HfTaSnTe6 [#156]
functional: LDA
near-Fermi-level density of states (DOS, window half-width ≈ 0.2 eV): 0.525 states/eV per atom

V5Ru3 [#123]
functional: PET-OMAD-S (machine-learned potential)
Voigt–Reuss–Hill shear modulus: 95.40 GPa
VRH Young's modulus: 252.3 GPa
stiffness matrix element C11: 361.0 GPa
stiffness matrix element C12: 172.0 GPa
stiffness matrix element C13: 178.5 GPa
stiffness matrix element C33: 351.7 GPa

LaCoIn5 [#123], applied [100]–[001] shear of +0.75%
functional: TM
near-Fermi-level density of states (DOS, window half-width ≈ 0.2 eV): 0.397 states/eV per atom

Y4BiSb3 [#65], 1 GPa
functional: PBEsol
volume: 29 Å3/atom

W6PtAl [#200]
functional: PBEsol
volume: 15 Å3/atom

B6As5Sb [#8], -1% equibiaxial strain in (001)
functional: HSE12s
calculated minimum direct band gap: 1.753 eV

CoAuAgIn [#119], 3 GPa
functional: PET-OMat-S (machine-learned potential)
volume: 16 Å3/atom

Ta3WAs4 [#8]
functional: LDA
remark: doubtful: it includes the strain energy of another functional's geometry
energy per atom referenced to the Cc atomic arrangement: 0.685 meV/atom

In4PbGe3Te4 [#6], +2.25% equibiaxial strain in (001)
functional: rVV10
remark: doubtful
E(ε) − E(0): 7.065 meV/atom

AuCuIn2 [#156]
functional: PBEsol
enthalpy of formation: 0.1 eV/atom

IrYF6 [#148]
functional: PBEsol
static k value: 5

Ti2Nb2WRu3 [#123]
functional: r2SCAN+rVV10
near-Fermi-level density of states (DOS, window half-width ≈ 0.4 eV): 0.784 states/eV per atom

lithium thiogallate (LiGaS2) [#122]
functional: PBEsol
bulk modulus: 47 GPa

Cs4Mg2Cd2Sb3As [#42], 1 GPa
functional: r2SCAN
a: 9.603 Å
cell length b: 9.644 Å
cell length c: 17.63 Å
D_calc: 5.067 g cm⁻³
mean nearest-neighbour distance: 3.131 Å
minimum distance from Sb to its nearest neighbors: 2.916 Å

BaScRhO6 [#163], (0001) biaxial strain, ε∥ = -3%, ε⊥ = 0
functional: HSE06
largest atomic spin magnetic moment: 1.162 Bohr magnetons

NiCu3Al [#107]
functional: PBEsol
enthalpy of formation: -0.1 eV/atom

Ti2VW3 [P4/mmm]
functional: rev-vdW-DF2
near-Fermi-level density of states (DOS, window half-width ≈ 0.2 eV): 1.409 states/eV per atom

Nb2WS4Te2 [#156]
functional: rev-vdW-DF2
D_calc: 6.403 g cm⁻³
mean nearest-neighbour distance: 2.568 Å
a: 3.381 Å
cell length c: 19.73 Å
average of the 6 shortest interatomic distances from the Nb site: 2.491 Å

SrHg2InBi [#12], +2% equibiaxial strain in (010)
functional: BEEF-vdW
remark: doubtful
E(ε) − E(0): 2.372 meV/atom

Pb2Al2O5 [#71]
functional: SevenNet-l3i5 (machine-learned potential)
enthalpy of formation: -1.8 eV/atom

γ-tellurium dioxide, ε_[001] = -2%, uniaxial
functional: HSE06+BSE
median optical transition energy: 6.183 eV

BeCd3SeTe3 [Amm2]
functional: PBEsol
min. optical phonon freq. at Γ (imag. as negative): 29.33 1/cm

W4V3 [#166]
functional: HSE06
calculated band gap: 0.0 eV

theta-alumina [#12], ε_[100] = +2.4%, uniaxial
functional: HSE06
longest O–X distance (X = first-shell neighbor): 1.993 Å
average transverse strain: -0.646 %